Computed values

Within r2SCAN meta-GGA, ordered Mg0.5Zn0.5S0.75Se0.25 (P3m1) (remark: without LO-TO splitting) is found to have a highest phonon wavenumber at q = 0 (without LO–TO splitting) of 390 1/cm.
Within PET-OMAD-S (machine-learned potential), HfTaSi (P4/nmm) is found to have a formation energy from the elements of -0.70 eV/atom.